## ordered InP₀.₃₇₅As₀.₆₂₅ (Amm2), Amm2 ordered phase, 54% dissimilar pairs
LAK results
remark: doubtful: it includes the strain energy of another functional's geometry
ΔE relative to the Amm2 ordered structure (42% unlike pairs): 0.637 meV per atom